[HSE06 at r²SCAN's lattice] 4H-SiC (space group P63mc), As on Si's site next to Mg on Si's site, 4H polytype, charge +1, Cs symmetry: mean distance from Mg to 4 C neighbours (for the defect's Mg) = 2.104 Å